At the rev-vdW-DF2 level, the reaction CH3C(N)NC(CH2)CH2* → CH2C(CH2)N* + CH3CN* on Cu(111) (remark: not checked against measurements) shows a surface reaction energy ΔE, each adsorbate in its own cell of 1.04 eV.

At the rev-vdW-DF2 level, the surface reaction CH3CH2C* → CH3CHC* + H* on the Si-terminated PtSi(011) surface (axes b < a < c) (remark: not checked against measurements; the surface itself rearranges) shows a surface reaction energy ΔE, each adsorbate in its own cell of -0.20 eV.